Simulation summary

[PBEsol] TiSiO4 (F-43m) (remark: without LO-TO splitting): top zone-centre optical mode = 1071 cm-1
[PBE+D3(BJ)] Br3F3Sc2 (R3): bulk elastic modulus = 22 GPa